* ordered Mg0.5Cd0.5O (I-42d): HSE calculated band gap E_g 2.65 eV
* BaGeAs2 (I-42d): r²SCAN calculated band gap E_g 0.36 eV
* NaAgGa2O4 (Pc): HSE calculated band gap E_g 2.60 eV
* MnTi2O5 (C2/c): r²SCAN calculated band gap E_g 0.87 eV
* LiLa2CoO6 (R-3): HSE calculated band gap E_g 1.84 eV
* ordered Rb0.5K0.5AlTaO3F3 (Imm2): HSE calculated band gap E_g 5.92 eV
* InSe3 (P1): HSE06 with spin-orbit coupling calculated band gap E_g 1.38 eV
* TiGeSi (Fdd2): HSE calculated band gap E_g 0.00 eV